Simulation summary

## MnFe5Ni2 in I4/mmm
DFT (r2SCAN) results
length of lattice vector a: 5.675 Å
c lattice constant: 5.859 Å
ρ_calc: 7.948 g/cm3
mean nearest-neighbor separation: 2.484 Å

## Y6SiGe5 in C2
DFT (r2SCAN) results
DOS within ~0.4 eV of EF: 0.474 states/eV per atom

## Rh2CoNiAl4 in P4mm, #99
DFT (r2SCAN) results
net magnetic moment μ: 0.1 μB/atom

## HfCo4Zn2Ge in P4/mmm, #123
DFT (r2SCAN) results
ρ_calc: 10.46 g/cm3
mean nearest-neighbor separation: 2.483 Å
length of lattice vector a: 4.030 Å
c lattice constant: 6.040 Å
avg. NN distance at the Co site (14 neighbors): 2.686 Å

## RbBrF2 in R-3m
DFT (PBEsol) results
average volume per atom: 27 Å3/atom

## Ga2Si2O7 in C2/m, #12, uniaxial strain ∥ [001]: -1.2%
DFT (r2SCAN) results
electron effective mass m*: 0.40 m_0

## TaMoIr6 in P-6m2
DFT (PBEsol) results
E_form: -0.5 eV per atom

## SrHgAs in P-6m2, #187
vdW-DF results
remark: without LO-TO splitting
highest Γ-point phonon frequency: 141 1/cm

## C4H4GaI3N2 in P-1, at 6 GPa
r²SCAN+D3(BJ) results
distance from nitrogen to the furthest atom in its first coordination sphere: 1.332 Å
relative change in volume ΔV/V0: -23.29 %

## Cu2Cd3Sn in Cmmm, #65
PET-OMAD-S (machine-learned potential) results
lowest zone-center optical phonon frequency (negative if imaginary): 37.22 1/cm

## LiAgIn2Se4 in I-4, #82, +1% isotropic strain within the (100) plane
hybrid DFT (HSE06) results
computed minimum direct band gap: 1.762 eV
reciprocal of the direction-averaged inverse hole effective mass: 0.436 m_0
E_strain: 0.726 meV per atom
average in-plane stress (tensile positive): 0.423 GPa

## NiRh2Ge3 in P-3m1, #164
optB88-vdW results
DOS within ~0.2 eV of EF: 0.534 states/eV per atom

## Au4CuBi4 in I-42m, #121, external pressure of 6 GPa
DFT (r2SCAN) results
length of lattice vector a: 5.902 Å
c lattice constant: 11.72 Å
ρ_calc: 13.72 g/cm3
mean nearest-neighbor separation: 2.622 Å
minimum distance from Cu to its nearest neighbors: 2.542 Å
distance from copper to the furthest atom in its first coordination sphere: 2.724 Å

## TiTaAl in P6_3/mmc, #194
DFT (r2SCAN) results
E_form: -0.4 eV per atom

## C8H6Se2 in P2_1/c, #14
evGW@r²SCAN results
computed minimum direct band gap: 4.640 eV

## Nb2CS2 in R-3m, #166, uniaxial strain ∥ [11-20]: +1.6%
mBEEF results
DOS within ~0.2 eV of EF: 0.314 states/eV per atom

## SrCoPdO6 in P-31m
DFT (PBEsol) results
E_form: -1.1 eV per atom

## Ni4In3Sn3 in P2/c, #13
hybrid DFT (HSE06) results
DOS within ~0.4 eV of EF: 0.292 states/eV per atom

## Ta5CoSi2 in P-4m2, #115
optB86b-vdW results
average volume per atom: 16 Å3/atom

## Te4As3PO2 in Cm, #8
MACE-MPA-0+D3(BJ) (machine-learned potential) results
average volume per atom: 27 Å3/atom

## GeSn6C in Amm2
DFT (PBEsol) results
E_form: 0.4 eV per atom

## In2Al5As6P in R3m
DFT (r2SCAN) results
computed minimum direct band gap: 1.522 eV

## Ag5Al2 in I4/mmm, at 2.5 GPa
PBEsol+SOC results
DOS within ~0.2 eV of EF: 0.228 states/eV per atom

## InGaP2 in P3m1, #156, +1.5% isotropic strain within the (0001) plane
GLLB-SC results
computed Eg: 0.9 eV
lab value: InGaP2 (phase not stated): band gap = 1.83 eV (p-type)